First-principles data

PBE run on Hg3S2Te (P3m1), on the lattice of Cd3S2Te finished: lowest zone-center optical phonon frequency (negative if imaginary) = 15.20 cm-1
PBE+D3(BJ) run on 1T-PtSe2 (P-3m1), +2.25% shear strain between [1-100] and [0001] finished: lowest zone-center optical phonon frequency (negative if imaginary) = 159.8 cm-1
PBEsol run on ordered Sn₀.₅Ge₀.₅S₀.₅Se₀.₅ (P3m1) finished: lowest zone-center optical phonon frequency (negative if imaginary) = 53.32 cm-1
PBE+D3(BJ) run on ordered Sn₀.₅Ge₀.₅O₂ (I4̄m2), uniaxially strained by +2.4% along [001] finished: lowest zone-center optical phonon frequency (negative if imaginary) = 138.0 cm-1
SevenNet-0 (machine-learned potential) run on CePbGa₂O₆ (R32) finished: lowest zone-center optical phonon frequency (negative if imaginary) = -105.8 cm-1
PBEsol run on ordered Ba₀.₅Ca₀.₅ZrO₃ (I4̄2m) finished: lowest zone-center optical phonon frequency (negative if imaginary) = -117.5 cm-1, ⟨ε∞⟩ = 4.850, n∞ (orientational average) = 2.202, extraordinary minus ordinary refractive index = 0.034
PBE run on ordered Na₀.₅K₀.₅Cl (R3̄m) finished: lowest zone-center optical phonon frequency (negative if imaginary) = 103.0 cm-1, ⟨ε∞⟩ = 2.392, n∞ (orientational average) = 1.547, extraordinary minus ordinary refractive index = 0.003
SevenNet-l3i5 (machine-learned potential) run on PbRuO₃S (Amm2) finished: lowest zone-center optical phonon frequency (negative if imaginary) = -31.44 cm-1
PBE run on alpha-lithium oxide finished: lowest zone-center optical phonon frequency (negative if imaginary) = 421.4 cm-1
r²SCAN run on CaZnO₂ (P6̄m2) finished: lowest zone-center optical phonon frequency (negative if imaginary) = -143.2 cm-1
PET-OMat-S (machine-learned potential) run on HfCoIrSi₂ (Cmme) finished: lowest zone-center optical phonon frequency (negative if imaginary) = 62.50 cm-1
PBE run on aluminum antimonide (Cmcm), uniaxial [010] strain of +3%, laterally clamped finished: lowest zone-center optical phonon frequency (negative if imaginary) = 66.18 cm-1
GFN1-xTB (tight binding) run on B20 CoSi (P213), +1% biaxial strain in the (111) plane finished: lowest zone-center optical phonon frequency (negative if imaginary) = 161.0 cm-1
PBE run on Al2GaAs3 (I-4m2), +3% biaxial strain in the (110) plane finished: lowest zone-center optical phonon frequency (negative if imaginary) = 79.57 cm-1
PET-MAD-S 1.6 (machine-learned potential) run on HfWN (Cm) finished: lowest zone-center optical phonon frequency (negative if imaginary) = 86.58 cm-1
MACE-MPA-0 (machine-learned potential) run on In2PSb (P3m1) finished: lowest zone-center optical phonon frequency (negative if imaginary) = 45.98 cm-1
PBEsol run on Li₂NbBiO₆ (R3̄), (112̄0) in-plane biaxial strain of -2% finished: lowest zone-center optical phonon frequency (negative if imaginary) = 98.45 cm-1
PBEsol run on BiInSe₃, 2D form finished: lowest zone-center optical phonon frequency (negative if imaginary) = 31.78 cm-1
AM05 run on Be (P63/mmc), +1.6% biaxial strain in the (0001) plane, other dimensions held (remark: doubtful) finished: lowest zone-center optical phonon frequency (negative if imaginary) = 490.6 cm-1
PBE run on ordered Ge₀.₁₂₅Si₀.₈₇₅ (P4̄3m), uniaxially strained by +1% along [111] finished: lowest zone-center optical phonon frequency (negative if imaginary) = 119.8 cm-1
PBE run on Ca₃AsSb (Pmm2), (001) in-plane biaxial strain of +1% finished: lowest zone-center optical phonon frequency (negative if imaginary) = 69.28 cm-1
PBE run on LaIn2Sn (P4/mmm) finished: lowest zone-center optical phonon frequency (negative if imaginary) = 39.80 cm-1
MACE-MPA-0+D3(BJ) (machine-learned potential) run on ordered SnS₁.₆Se₀.₄ (P3̄m1), P3̄m1-type order, 20% pairs of dissimilar atoms finished: lowest zone-center optical phonon frequency (negative if imaginary) = 15.03 cm-1
SevenNet-0 (machine-learned potential) run on ordered W₀.₅Mo₀.₅N (P3m1) finished: lowest zone-center optical phonon frequency (negative if imaginary) = 35.20 cm-1